First-principles data

W native oxide, modeled as a-WO$_{3}$ with 4.1 OH/nm², reaction O-H* + Si(nPr)(OMe)3 → O-Si(nPr)(OMe)2* + MeOH (Si(nPr)(OMe)3 = trimethoxy(propyl)silane), at a gas pressure of 10 Pa, in a 1.46 nm² simulation cell
functional: transition-state theory on optB88-vdW//r²SCAN+rVV10
remark: r2SCAN+rVV10 missed its lab check on sticking probabilities; a higher saddle may lie on the way; an approximate top, which may be no true saddle; one patch of a glass that a learned potential made; with estimated vibrations
Arrhenius activation energy of the reaction from the adsorbed state (250 °C): 0.78 eV
log10 of the rate constant of the reaction from the adsorbed state in s⁻¹ (250 °C): 3.7
log10 of the reverse rate constant in s⁻¹ (250 °C): -0.1
log10 of the reaction probability per collision (250 °C): -3.6

bare Cu(111) surface, (1,3-cyclohexadiene)(methylcyclopentadienyl)iridium adsorbed on a full inhibitor layer of aniline (bound by aniline → C6H6N* + ½ H2; 5.4 per nm²), less one molecule per cell,, simulation cell cross-section 1.48 nm²
functional: transition-state theory on r²SCAN+rVV10
remark: not checked against measurements; with estimated vibrations
log10 of the rate constant of molecular desorption in s⁻¹ (150 °C): 12.1

TiN (100), bare, reaction [C6H5N]H* + NiCp2 → [C6H5N]Ni(C5H5)* + CpH (NiCp2 = bis(cyclopentadienyl)nickel) at a full inhibitor layer of aniline (bound by aniline → C6H6N* + ½ H2; 4.5 per nm²), less one molecule per cell,, at a gas pressure of 10 Pa, in a 1.78 nm² simulation cell
functional: transition-state theory on optB88-vdW//r²SCAN+rVV10
remark: not checked against measurements; a spectator ligand has slipped on or left its metal; with estimated vibrations
log10 of the net rate per site in s⁻¹, ignoring competing reactions (150 °C): -24.4
log10 of the net rate per site in s⁻¹, ignoring competing reactions (250 °C): -19.7
log10 of the net rate per site in s⁻¹, ignoring competing reactions (350 °C): -16.5

bare W(110) surface, reaction Mo(C6H6)2 → C12H11Mo* + H* (by C-H scission) at a full inhibitor layer of butanethiol (bound by BuSH → C4H9S* + ½ H2; 6.1 per nm²), less one molecule per cell,, at a gas pressure of 10 Pa, in a 1.48 nm² simulation cell
functional: transition-state theory on optB88-vdW//r²SCAN+rVV10
remark: not checked against measurements; a structure isn't fully relaxed; from a constrained structure, not a true saddle; the inhibitors move aside, over an unknown barrier; the reference layer relaxed to a lower form; the top may be a constrained point on the way into the layer; with estimated vibrations
log10 of the reaction probability per collision (250 °C): -17.3

bare Mo(110) surface, reaction MoCl5 → MoCl4* + Cl* at a full inhibitor layer of phenylphosphonic acid (bound by PhPO3H2 → PC6H6O3* + ½ H2; 2.0 per nm²), simulation cell cross-section 1.54 nm²
functional: r²SCAN+rVV10
remark: not checked against measurements; other bonds change too; the inhibitors move aside, over an unknown barrier
reaction energy (from the separated reactants to the adsorbed products): -3.61 eV

La$_{2}$O$_{3}$(0001) (hexagonal, hydroxylated, 10.0 OH/nm²), reaction Ru(dmbd)(CO)3 → Ru(dmbd)(CO)2* + CO (Ru(dmbd)(CO)3 = tricarbonyl(2,3-dimethylbutadiene)ruthenium), simulation cell cross-section 1.20 nm²
functional: optB88-vdW//r²SCAN+rVV10
remark: r2SCAN+rVV10 missed its lab check on barriers; a lower path may exist; the slab has a lower form; the surface has many forms, and lower ones may exist
activation barrier (from the adsorbed state): 1.35 eV
transition-state energy (relative to the separated reactants): 0.45 eV

GaN(0001), with OH on three in four of the top Ga atoms and H2O on the rest, MoF6 adsorbed, 1.05 nm² cell
functional: transition-state theory on optB88-vdW//r²SCAN+rVV10
remark: not checked against measurements; includes a surface proton's move; the polar slab has an unscreened field; the slab has a lower form
Arrhenius activation energy of molecular desorption (250 °C): 1.45 eV
log10 of the rate constant of molecular desorption in s⁻¹ (150 °C): 1.8
log10 of the rate constant of molecular desorption in s⁻¹ (250 °C): 5.1
log10 of the rate constant of molecular desorption in s⁻¹ (350 °C): 7.3
log10 of the rate constant of molecular desorption in s⁻¹ (450 °C): 8.9

bare Ru(0001) surface, triisobutylaluminium adsorbed on a full inhibitor layer of (dimethylamino)trimethylsilane (bound by SiMe3(NMe2) → SiC5H14N* + ½ H2; 1.9 per nm²), less one molecule per cell,, simulation cell cross-section 1.57 nm²
functional: transition-state theory on rev-vdW-DF2//r²SCAN+rVV10
remark: not checked against measurements; with estimated vibrations
Arrhenius activation energy of molecular desorption (250 °C): 1.99 eV
log10 of the rate constant of molecular desorption in s⁻¹ (150 °C): -4.2
log10 of the rate constant of molecular desorption in s⁻¹ (250 °C): 0.3
log10 of the rate constant of molecular desorption in s⁻¹ (350 °C): 3.4